First-principles data

Compound & Space group & Functional & m$_e$* [mₑ] \\
\hline
MgGePAs & I2$_1$2$_1$2$_1$ & TASK & 0.45 \\